Computed values

compound & case & functional & remark & vertical emission energy for recombination of a conduction band electron with the defect in charge state +1 [eV] & vertical hole photoionization energy of the defect in charge state +1 [eV] \\
\hline
4H-silicon carbide & pair made of a Si-on-C antisite defect and substitutional Ge on the Si site, hexagonal Si site plus cubic (k) C site, M(q = +1) = 1 μ_B, M(q = 0) = 0 μ_B & r²SCAN & the same atoms are lower as another defect; such energies were too low in their lab check & 2.28 & 0.33 \\